Simulation summary

Task: estimate the HSE06 result for P_Zn in tetragonal ZnMgSe₂ [No. 115] (alloy with ordered site occupancies).
Answer: distance from the P atom to its nearest neighbour, Se (charge +3) 2.23 Å, displacement of the P atom from the lattice site (charge +3) 0.01 Å, distance from the P atom to its nearest neighbour, Se (charge +2) 2.35 Å, displacement of the P atom from the lattice site (charge +2) 0.02 Å, distance from the P atom to its nearest neighbour, Se (charge +1) 2.40 Å and displacement of the P atom from the lattice site (charge +1) 0.09 Å